First-principles data

Compound, Space group, System, Theory, Remark, Average volume per atom [A^3/atom]
KNaS, "P4/nmm, #129", -, r2SCAN+D3(BJ)-ATM, -, 25.2
CoPt2Cu3, "Cmcm, #63", -, DFT-HSE06, doubtful, 13.4
TiZrSnS2Se4, "Cm, #8", -, r2SCAN+D3(BJ), -, 23.9
TiTa2W5, "I4/mmm, #139", -, DFT-r2SCAN, -, 16.3
CuSn2, "Pnnm, #58", -, MACE-MPA-0 (machine-learned potential), doubtful: it relaxed to a cell whose proportions differ from the given one's by over 8%, 23.3
VGaF6, "R-3, #148", -, DFT-HSE06, -, 12.8
tetragonal CHN, -, -, HSE06+D3, doubtful: two programs disagree under rVV10, 13.9
La3RuZn2, "P4/mmm, #123", biaxially strained by -0.8% in the (001) plane, DFT-r2SCAN, -, 25.0
Cd3Hg2Se2Te3, "R3m, #160", -, DFT (LDA), -, 31.3
Pb2CdSe2Te, "P3m1, #156", -, DFT-HSE06, -, 28.8
Ca4BiTe2Br, I4/mmm, -, optB88-vdW, -, 31.9
FeCu3, "P4/mmm, #123", -, DFT-HSE06, -, 12.6